Simulation summary

According to RPBE, a single nickel adatom at the B-type step edge, with its triangular microfacet, on cobalt (0001) has an adatom energy at the step bottom relative to the terrace of -0.580 eV.
According to DFT (PBEsol), the isolated Mg adatom on Cu(111) at an A step (square microfacet) has an adatom energy at the step bottom relative to the terrace of -0.502 eV.
According to RPBE, a single Pt adatom at an A step (with a square microfacet) of Ir(111) has an adatom energy at the step bottom relative to the terrace of -1.041 eV.
At the RPBE level, a lone aluminum adatom at an A step on Al(111) whose edge has copper in every second site (remark: the added element's arrangement is assumed) shows an adatom energy at the step bottom relative to the terrace of -0.616 eV.
At the RPBE level, the isolated Ni adatom on Pt(111) at an A step (square microfacet) shows an adatom energy at the step bottom relative to the terrace of -0.724 eV.
According to RPBE, a single cobalt adatom at the B-type step edge, with its triangular microfacet, on zirconium (0001) (remark: the program warned about an electronic state; functionals disagree on its spin; the slab's magnetism may be an artefact) has an adatom energy at the step bottom relative to the terrace of -0.430 eV.
According to r²SCAN+rVV10, the isolated Pt adatom on Ru(0001) at an A step (square microfacet) (remark: the slab's magnetism may be an artefact) has an adatom energy at the step bottom relative to the terrace of -1.197 eV.
At the RPBE level, a single tin adatom at the B-type step edge, with its triangular microfacet, on gold (111) shows an adatom energy at the step bottom relative to the terrace of -0.372 eV.
At the r²SCAN+rVV10 level, the isolated Ir adatom on Hf(0001) at an A step (square microfacet) (remark: the slab's magnetism may be an artefact) shows an adatom energy at the step bottom relative to the terrace of -1.016 eV.
At the RPBE level, the isolated Hf adatom on Os(0001) at an A step (square microfacet) shows an adatom energy at the step bottom relative to the terrace of -1.335 eV.
According to r²SCAN+rVV10, stepped Ni(100) with a close-packed step and a single Ni adatom has an adatom energy at the step bottom relative to the terrace of -0.385 eV.
According to DFT (PBEsol), a single Ti adatom at a B step (with a triangular microfacet) of Rh(111) has an adatom energy at the step bottom relative to the terrace of -0.604 eV.
According to r²SCAN+rVV10, a single Rh adatom at a B step (with a triangular microfacet) of Pd(111) (remark: the adatom is metastable, as it's lower once it enters or rearranges the surface; the slab's magnetism may be an artefact) has an adatom energy at the step bottom relative to the terrace of -1.015 eV.
At the RPBE level, a single nickel adatom at a close-packed step of W(110) shows an adatom energy at the step bottom relative to the terrace of -0.295 eV.
At the r²SCAN+rVV10 level, a single Ir adatom at a close-packed step of Nb(110) (remark: the adatom is metastable, as it's lower once it enters or rearranges the surface; the program warned about an electronic state; the slab's magnetism may be an artefact) shows an adatom energy at the step bottom relative to the terrace of -0.724 eV.
At the DFT (PBEsol) level, a single copper adatom at a close-packed step of V(110) shows an adatom energy at the step bottom relative to the terrace of -0.437 eV.